Calculated properties

compound & space group & case & theory & remark & result \\
\hline
a-InGaZnO (In:Ga:Zn = 2:1:3) & - & Zn atom (bonded to 4 O; 3.94 Å from the defect) at an O vacancy holding one H (charge -1; as H on metal; the missing O was bonded to 1 In, 1 Ga and 1 Zn; nearest metals Zn at 1.7 Å, Ga at 1.7 Å, In at 2.3 Å, In at 2.8 Å and Zn at 3.2 Å) & HSE06 on r2SCAN geometries & such values missed their lab check; a learned potential made the glass; it may ionize in a larger cell; metals trap two of the electrons, and in HSE06 such forms are almost never as stable as charge +1; the sign means little, as η is near 1 & ⁶⁷Zn C_Q 12.5 MHz \\
Al$_{3}$Ni$_{2}$ & P$\bar{3}$m1 & F at a vacancy of Ni near Ni on Al's site, replacing a single Al atom at Wyckoff position 2d & RPBE + defect scattering theory & not checked against measurements; another form has nearly the same energy & isotropic average of the dilute-limit defect resistivity per at.% 35.3 μΩ cm per at.% \\
NTi$_{2}$ & P4$_{2}$/mnm & S$_\text{i}$ diffusion, S on the N site with that atom kicked out in the ground state, along the fastest diffusion direction, [001], at 1 bar S$_{2}$, assuming a dilute solution and no compound formation & r2SCAN + harmonic transition-state theory & not checked against measurements; the lowest interstitial has a host atom off its site, which may take a high barrier to reach; in the undisturbed crystal it would dissolve less, bind to vacancies more strongly and perhaps move faster; one saddle of the network is mostly a move of host atoms, with an assumed prefactor; reaching this path from the most stable site may cost more; beyond the dilute limit, so only a formal value & log₁₀ of the permeability Φ (atoms m⁻¹ s⁻¹) at 100 °C 17.5; log₁₀ of the permeability Φ (atoms m⁻¹ s⁻¹) at 400 °C 17.2; log₁₀ of the permeability Φ (atoms m⁻¹ s⁻¹) at 800 °C 17.1 \\
F on O's site in amorphous In-Ga oxide (In:Ga = 1:5) & - & mean over sites & HISS & a learned potential made the glass; not checked against measurements; some of its traps are shallow in r2SCAN, and may ionise in a larger cell & transition level ε(1+/1-) measured down from the CBM -0.18 eV \\
pristine AlN(10$\bar{1}$0) & - & surface Al atom (bonded to 3 N, and to N of the adsorbate; level with the adsorbate-free surface's top heavy atom; one of 2 alike) beside adsorbed HfCp(NMe2)3 (with a ligand detached from its metal), surface concentration Γ = 0.59 nm⁻² & r2SCAN on r2SCAN+rVV10 geometries & partly dissociated, with a bond stretched by over 18%; at best metastable, as a reacted form is lower & ground-state Bader charge of Al 2.40 e; Al Bader charge (core-hole state, incl. hole charge) 2.67 e \\
monoclinic HfO2 & P21/c & In on Hf's site next to interstitial H, charge -1, spin 1/2, about C1 symmetry, nucleus: Hf with 7 O at 2.04 to 2.26 Å, 5.65 Å from the atom with the most spin & hybrid DFT (HSE06) & hardly checked against measurements for such a metal; this charge is never the stable one; the orbital term is left out, and may be large; the isotropic part lacks core polarization & Hf-177 isotropic HFCC 16.5 MHz; dipolar ¹⁷⁷Hf hyperfine coupling constant T (A∥ = a$_{iso}$ + 2T) -0.40 MHz \\
adsorbate-free Co(0001) & - & band of the Mo-Cl stretch of Cl bonded to two Co and Mo (one mode per cell) at the reacting site after the step MoCl5 → MoCl4* + Cl*, 0.8 nm² supercell & DFT-PBEsol & not checked against measurements; the product may have lower forms & I$_{IR}$ per cell (E ⊥ surface) 0.1 km/mol \\
CoSi & P2$_{1}$3 & randomly distributed C interstitials, c = 6.2/100 per lattice site, FM starting guess & DFT-PBEsol & the interstitials may not be on their most stable site; a cell changed shape, which a film might not allow; not fully relaxed & density of states at the Fermi level 0.35 states/(eV atom) \\
clean InN(10$\bar{1}$0) surface & - & reaction C3H8(g) → CH(CH3)2* + H* (dissociative adsorption; CH(CH3)2 goes to the In atom and H to the N atom) at two top atoms that face each other across a trough (bare In and bare N), surface cell area 1.61 nm² & RPBE//r2SCAN+rVV10 & r2SCAN+rVV10 missed its lab check on barriers & energy barrier measured from the adsorbed state 0.98 eV; TS energy vs. separated reactants 1.20 eV; reverse reaction barrier 1.61 eV; overall barrier height, largest energy difference between any state and a later, higher one 1.20 eV \\
a-InGaZnO (In:Ga:Zn = 1:1:2) & - & O atom (bonded to 4 In at 2.07 to 2.47 Å), pristine structure from quench run 7 & LAK on r2SCAN geometries & such values missed their lab check; a learned potential made the glass & C_Q (e²qQ/h) of ¹⁷O -3.79 MHz \\
reaction 1/2 [Cu(Me-amd)]2(g) + HCOOH(g) → Cu(s) + HMe-amd(g) + CO2(g) + 1/2 H2(g) & - & HMe-amd: N,N'-dimethylacetamidine, Me-amd: N,N'-dimethylacetamidinate & rev-vdW-DF2 & this method missed its lab check, putting depositions too far uphill & ΔE$_{rxn}$ (electronic) -0.68 eV; ΔG$_{rxn}$ (200 °C, each gas at 1 bar) -1.46 eV; ΔG$_{rxn}$ (300 °C, each gas at 1 bar) -1.60 eV; ΔG$_{rxn}$ (400 °C, each gas at 1 bar) -1.74 eV \\
a-InGaZnO (In:Ga:Zn = 2:1:1) & - & O atom (bonded to 1 In and 2 Ga; 2.61 Å from the defect) at an O vacancy (charge 0; the missing O was bonded to 1 In and 2 Ga; nearest metals In at 1.6 Å, Ga at 1.7 Å, Ga at 2.2 Å, Zn at 3.4 Å and Zn at 3.5 Å) & HSE06 on r2SCAN geometries & such values missed their lab check; a learned potential made the glass & C_Q (e²qQ/h) of ¹⁷O 5.18 MHz \\